[HSE] rhombohedral Au1 Fe1 O6 Sr2 (R3̄, no. 148), (112̄0) face, 8.4 Å film (remark: not the ground state): calculated VBM–CBM gap = 0.00 eV
[r2SCAN+rVV10] α-molybdenum diboride, neutral C in an interstitial position (Cᵢ), 24-atom cell, Mo-rich (remark: doubtful: it includes the strain energy of another functional's geometry): formation enthalpy = 4.57 eV
[BEEF-vdW] tetragonal As1 Pt8 Sc2 (P4/mmm, no. 123), neutral vacancy on the Sc sublattice (VSc), 33-atom cell: N(E) within ~0.4 eV of E_F = 0.578 states/eV per atom
[GGA-PBEsol] monoclinic O8 P2 Sr1 V1 (C2/m, no. 12), neutral vacancy on the Sr sublattice (v_Sr), 48-atom cell: net magnetic moment of the simulation cell (spin only) = 2 Bohr magnetons, largest on-site spin moment = 0.506 Bohr magnetons
[r²SCAN] ferrite (elemental iron), substitutional Sc impurity (ScFe), 1 in 32: a = 2.882 Å, average distance from the impurity site to the 8 nearest atoms = 2.586 Å, relative change in volume per atom = 2.005 %
[HSE] tetragonal Na2 Nb1 O4 Tl1 (I4̄2m, no. 121), (100) face, 5.9 Å film: calculated direct gap E_g,dir = 3.981 eV
[HLE17] tetragonal Hf2 Sb1 (I4/mmm, no. 139), (001) face, 14.2 Å film: electron work function = 4.20 eV
[HSE] BaCu (R-3m): calculated VBM–CBM gap = 0.00 eV
[OFR2] Fr2ZnF5 (P4/mmm): N(E) within ~0.4 eV of E_F = 0.615 states/eV per atom
[PET-OMat-S (machine-learned potential)] rhombohedral Cs3 Gd4 Rb1 Se8 (R3̄m, no. 166): Voigt–Reuss–Hill shear modulus = 20.11 GPa, E_Hill = 50.25 GPa, C11 = 62.06 GPa, C12 = 17.93 GPa, C13 = 19.49 GPa, C33 = 62.80 GPa
[HSE] hcp Al (P63/mmc), (10-11) surface, 10.9 Å film: calculated VBM–CBM gap = 0.00 eV [measured: bulk Al (Fm-3m): band gap 0 eV (a metal, no gap)]
[r2SCAN+SOC] ZrV3C4 (R-3m), neutral V vacancy (site 1 of 2), 32-atom cell: N(E) within ~0.4 eV of E_F = 0.410 states/eV per atom
[r²SCAN] tetragonal As2 Co1 La1 Ni1 (I4̄m2, no. 119), (100) face, 8.1 Å film (remark: doubtful): electron work function = 3.98 eV
[DFT-LDA] tetragonal Mg3 Sr4 (I4/mmm, no. 139) (remark: without LO-TO splitting): highest Γ-point phonon frequency = 188 cm⁻¹
[GGA-PBEsol] tetragonal Cl4 Cs2 I2 Tc1 (I4/mmm, no. 139), neutral vacancy on the Tc sublattice (VTc), 36-atom cell: N(E) within ~0.4 eV of E_F = 0.615 states/eV per atom
[HISS] monoclinic CaGe₂O₅: calculated widest gap in the density of states around E_F = 5.948 eV, calculated ε(lowest unoccupied) − ε(highest occupied) = 5.948 eV
[HSE03] monoclinic Ru2 Si4 Zr3 (C2/m, no. 12), neutral H in an interstitial position (Hᵢ), 27-atom cell: N(E) within ~0.4 eV of E_F = 0.411 states/eV per atom
[GGA-PBEsol] tetragonal Fe1 Pt2 W1 (P4/mmm, no. 123), (110) face, 7.7 Å film: net magnetization = 0.81 Bohr magnetons per atom
[GGA-PBEsol] rhombohedral As2 Be1 K2 Rb2 (R3̄m, no. 166), (112̄0) face, 14.2 Å film: calculated VBM–CBM gap = 0.40 eV
[r2SCAN-L] hexagonal Ge1 Si2 Ta3 W3 (P6̄2m, no. 189): N(E) within ~0.4 eV of E_F = 0.379 states/eV per atom, excess enthalpy over a mechanical mixture of P6̄2m TaWSi and P6̄2m TaWGe = 52.11 meV atom⁻¹
[GGA-PBEsol] monoclinic Hf2 Ni1 P1 (P2₁/m, no. 11): a = 5.132 Å, lattice constant b = 3.563 Å, lattice parameter c = 7.342 Å, density = 11.75 g cm⁻³, mean nearest-neighbor separation = 2.458 Å, angle β between the conventional lattice vectors a and c = 109.8 degrees
[vdW-DF2] rhombohedral Mg1 O7 Zn6 (R3, no. 146), neutral vacancy on the Zn sublattice (VZn) (site 1 of 2), 28-atom cell, from the pure elements (remark: doubtful: it includes the strain energy of another functional's geometry): formation enthalpy = 5.46 eV
[PBEsol0] BaSr3S4 (Cmmm), neutral Ba-on-Sr antisite (site 2 of 2), 48-atom cell: calculated widest gap in the density of states around E_F = 3.878 eV, calculated ε(lowest unoccupied) − ε(highest occupied) = 3.878 eV
[HSE] trigonal Ge3 Si4 Sn5 (P3m1, no. 156), N-on-Ge substitution (NGe) (site 1 of 3), 1 in 9 (remark: doubtful): net magnetic moment of the simulation cell (spin only) = 0.500 Bohr magnetons, largest on-site spin moment = 0.035 Bohr magnetons
[HSE] cubic Cu1 Ga1 Ni1 Rh1 (F4̄3m, no. 216), (110) face, 8.2 Å film (remark: doubtful): electron work function = 4.89 eV
[r²SCAN] S3 Ta2, (110) thin film, about 11 Å thick, with V for the outermost Ta: electron affinity (EA) = 3.42 eV
[LAK] trirutile MgBi₂O₆, (001) face, 4.9 Å film: electron affinity (EA) = 5.82 eV
[PET-OMat-S+D3(BJ) (machine-learned potential)] rhombohedral La1 Rb1 Se2 (R3̄m, no. 166), (112̄0) face, 13.2 Å film: specific surface energy = 0.68 J/m²
[HSE] Pt3Cu4 (I4/mmm), (100) surface, 5.5 Å film: N(E) within ~0.2 eV of E_F = 0.198 states/eV per atom
[GGA-PBEsol] monoclinic Ge3 Se4 (C2/m, no. 12), (110) face, 7.1 Å film: N(E) within ~0.2 eV of E_F = 0.347 states/eV per atom
[GGA-PBEsol] monoclinic Ag1 Au3 Sn1 (C2/c, no. 15), (110) face, 9.1 Å film: N(E) within ~0.2 eV of E_F = 0.263 states/eV per atom
[r2SCAN+SOC] tetragonal Cu2 Pt2 Y1 (I4/mmm, no. 139) (remark: doubtful: it includes the strain energy of another functional's geometry): heat of formation = -0.61 eV per atom